Computed values

Formula  Space group  Functional  Remark  Electron effective mass [m_e]
BeCdSi₂P₄  I4̄, #82  HSE06 hybrid DFT  doubtful  0.33
MgCd₃SeTe₃  Cm, #8  r2SCAN meta-GGA  -  0.12
CsRbK₂Au₂P₂  Pm, #6  AK13  doubtful  0.53
RbAlSbH  P3m1, #156  WC  -  0.14